Computed values

scandium(III) sulfide (Sc2S3) [C2/c], (010) surface plane, d_slab = 16.3 Å
functional: WC
E_vac − E_VBM: 5.60 eV

Co2AgAl [P3m1], (11-20) surface plane, d_slab = 5.4 Å
functional: PBEsol
magnetic moment per atom: 0.76 Bohr magnetons per atom

YRh2GaSi [P4/nmm], (100) surface plane, d_slab = 4.1 Å
functional: r²SCAN
WF: 4.15 eV

Co2HfSi2 [I4/mmm], Si-site Bi (Bi_Si), dopant: Bi, 10%
functional: HSE06
electronic density of states near the Fermi level (within about 0.4 eV): 0.305 states/eV per atom

MnIr3 [I4/mmm], neutral B in an interstitial position (B_i), 32-site supercell
functional: BEEF-vdW
electronic density of states near the Fermi level (within about 0.4 eV): 0.924 states/eV per atom
spin polarisation in the vicinity of the Fermi level: -1.86 %
M_tot per cell: 1.024 μB
maximum spin magnetic moment on a single atom: 2.789 μB

Nb2TiSe6 [C2/m], nanosheet, thickness 1 layer
functional: PET-OMat-S (machine-learned potential)
remark: doubtful: it includes the strain energy of another functional's geometry
ΔEf: -0.91 eV atom⁻¹

Na2MnSnO4 [P2/m], neutral O vacancy defect (Vac_O) (next to 1 Mn, 3 Na and 2 Sn), 32-site supercell, all Δμ = 0 relative to the elemental phases
functional: LDA
remark: doubtful: it includes the strain energy of another functional's geometry
ΔEf: 4.26 eV

Ac2PH2Br [P-3m1], neutral O interstitial, 24-atom cell, from the pure elements
functional: PBEsol
ΔEf: -3.57 eV

beta-cristobalite silica [I-42d]
functional: mBJ
threshold energy for strong absorption (10 per micrometer): 10.73 eV
reflectance at 589 nm: 2.277 %
refractive index at a wavelength of 589 nm: 1.355
optical constant k at λ = 589 nm: 0.000
refractive index at a wavelength of 193 nm: 1.408
optical constant k at λ = 193 nm: 0.000
experimental value: SiO2 (amorphous, fused quartz): refractive index = 1.46 (visible)

TiV5Sn2 [P-4m2], neutral Ti vacancy defect (Va_Ti), 32-site supercell, all Δμ = 0 relative to the elemental phases
functional: SevenNet-0 (machine-learned potential)
ΔEf: 1.58 eV

CaPdIn2 [Cmcm], (001) surface, 15.5 Å film
functional: HSE06
computed Eg: 0.00 eV

ScFe4P2 [P4_2/mnm], (001) surface plane, d_slab = 5.3 Å
functional: r²SCAN
magnetic moment per atom: 1.51 Bohr magnetons per atom

MgCu6Zn6 [P6/mmm], neutral Zn vacancy defect (Vac_Zn) (6-fold site), 39-site supercell, all Δμ = 0 relative to the elemental phases
functional: PBEsol
ΔEf: 1.22 eV

Y4PtGa12 [Im-3m], Ga-site Sn (Sn_Ga) (12-fold site), site fraction 1/24
functional: BEEF-vdW
remark: doubtful
electronic density of states near the Fermi level (within about 0.4 eV): 0.305 states/eV per atom

cobalt(II) hexafluoroantimonate (CoSb2F12) [P-1], nanosheet, 2-layer
functional: r²SCAN
magnetic moment per atom: 0.20 Bohr magnetons per atom

SrCaPtAu [F-43m]
functional: HSE06
remark: doubtful: it includes the strain energy of another functional's geometry
ΔEf: -0.75 eV atom⁻¹

HfPd5Cu2 [I4/mmm]
functional: PBEsol
volume: 14.3 A^3/atom

MgMnBi2S4Br2 [C2/m], (110) surface, 11.1 Å film
functional: PBEsol+U
remark: not the ground state; doubtful: it includes the strain energy of another functional's geometry
surface energy γ: 0.42 J/m^2

FeCo3Ge [Cmcm]
functional: r²SCAN
aggregate compressional wave velocity VP: 6.003 km/s
speed of sound (shear waves, polycrystal): 3.304 km/s
Debye characteristic temperature from elastic data: 486.3 K

Al4PSb3 [R3m], neutral Sb vacancy (site 1 of 3), 32-atom cell
functional: HSE06
computed largest energy gap near the Fermi level: 0.407 eV
computed energy separation between the highest filled and lowest empty states: 0.000 eV

SrAu2ZnSn [I-4m2], neutral Sn-on-Au antisite (Sn_Au), 25-site supercell
functional: r²SCAN
electronic density of states near the Fermi level (within about 0.4 eV): 0.394 states/eV per atom

MgCoAs [Pnma], (110) surface plane, d_slab = 5.0 Å
functional: r²SCAN
surface energy γ: 1.15 J/m^2

As2S2Se [P2_1/c], nanosheet, 2-layer
functional: LDA
conduction band minimum below the vacuum level: 4.20 eV

V4Mo3 [R-3m], (0001) surface plane, d_slab = 18.6 Å
functional: rMS-RPBEl
electronic density of states near the Fermi level (within about 0.2 eV): 0.896 states/eV per atom

HfFe5 [F-43m], Hf-site Ti (Ti_Hf), site fraction 1/4
functional: PBEsol+DMFT
largest persistent d-electron local moment in the paramagnet: 2.306 μB
instantaneous d-shell moment (maximum over sites): 2.639 μB

niobium oxide dibromide (NbOBr2) [C2], nanosheet, thickness 1 layer
functional: HSE06+D3
cleavage energy Ecl: 0.17 J/m^2

Fe2Zr3Si4 [C2/m], (010) surface plane, d_slab = 5.8 Å
functional: r²SCAN
WF: 4.29 eV

MgRhSi2 [Cmcm], (010) surface, 8.9 Å film
functional: HSE12s
computed Eg: 0.00 eV

Zr3NbCu2 [P4/mmm], (101) surface plane, d_slab = 9.3 Å
functional: rMS-RPBEl
electronic density of states near the Fermi level (within about 0.2 eV): 1.197 states/eV per atom

Nb8Au [I4/mmm], (110) surface plane, d_slab = 13.7 Å
functional: MACE-MPA-0 (machine-learned potential)
surface energy γ: 2.30 J/m^2

MgZrNi2Bi2 [I-42d], (110) surface plane, d_slab = 10.9 Å
functional: PBEsol
WF: 4.03 eV

WMo9 [P4/mmm]
functional: WC
remark: doubtful
electronic density of states near the Fermi level (within about 0.2 eV): 0.617 states/eV per atom